With r2SCAN with HSE06 band edges, we obtain for Cl on O's site in Y3AlO6 (space group Cmc21) (site 4a at 0 0.45 0.71) a zero-phonon line energy E_ZPL for capture of a hole by the defect with charge 0 of 5.12 eV, a Franck–Condon shift for hole capture at charge 0 of 1.41 eV, a ⟨ħω⟩ (h⁺ capture, initial q = 0) of 63 meV, a Huang–Rhys factor (lower bound) for hole capture in the 0 charge state of 22.5, a classical barrier for nonradiative hole capture in charge state 0 of 2.44 eV and a PL peak position for radiative hole capture by the 0 charge state of 3.71 eV.

With r2SCAN, we obtain for the (0 1 1) face of K2In2B2P4O16(OH)2 (space group No. 2) (terminated by O over K) an E_surf of 0.61 J m-2.

Calculations on the (0 0 1) face of LaRu2Ge2 (space group No. 139) (terminated by a half layer of La over Ge) with r2SCAN yield an E_surf of 1.15 J m-2.

With RPA+ on r2SCAN's orbitals, we obtain for interstitial vanadium diffusion in zincblende GaP (charge state 0, unpaired electrons: 5) an E_mig for diffusion in three dimensions of 0.93 eV.

With r2SCAN, we obtain for the (0 1 1) face of Y3Rh3Ga8 (space group No. 71) (terminated by Ga over Rh) an electron work function of 4.34 eV.

With r2SCAN, we obtain for the (100) surface of Y2Ge2O7 (space group P43212) (ending in O (out of YGeO2) over half a plane of O, half a plane of O, YGeO (out of YGeO2) and Y) an occupied surface-state level above the bulk VBM of 1.25 eV and an average surface stress (f_xx + f_yy)/2 (positive in tension) of 2.5 N/m.

With r2SCAN+rVV10, we obtain for the (1 0 0) face of CrAsS4 (space group No. 12) (terminated by 2 S over CrAs, from the bulk band edges) an electron affinity of 6.00 eV.

With r2SCAN, we obtain for the (01-12) face of Al2S3 (space group No. 167) (terminated by S over Al) an average surface stress (f_xx + f_yy)/2 (positive in tension) of 1.1 N/m.

With r2SCAN, we obtain for the (1 0 0) face of MgAlON (space group No. 29) (terminated by MgAlN over O) an occupied surface-state level above the bulk VBM of 0.51 eV, a lowest empty surface level below the bottom of the conduction band of 0.50 eV and an average surface stress (f_xx + f_yy)/2 (positive in tension) of -1.3 N/m.

Calculations on a Mg substitutional on Cu (Mg_Cu) in 2H-CuInO2 (space group No. 194) with HSE06 yield an ε(0/+) − E_v of 1.58 eV and a donor ionization energy (0/+) of 0.10 eV.

With HSE06, we obtain for a Ca substitutional on Hf adjacent to a F substitutional on O (Ca_Hf–F_O) in monoclinic HfO2 (remark: the host may rearrange around Ca_Hf(0)) a binding energy (neutral defects, isolated defects minus complex) of 4.79 eV.

With r2SCAN+U+rVV10, we obtain for SrVI4 (space group No. 12) a size of the spin moment per vanadium atom with spin-orbit interaction included of 2.73 μB and a total spin moment (SOC included) of 3.00 μB per formula unit.